{"formula": "cubic K4Ge3Si16B4", "sg": "No. 218", "xc": "r2SCAN", "magnetic moment per atom [μ_B/atom]": 0.00}
{"formula": "tetragonal LiAlGe2P4 (001) surface", "sg": "No. 82", "xc": "r2SCAN", "remark": "may be polar", "surface energy γ [J/m2]": 0.85}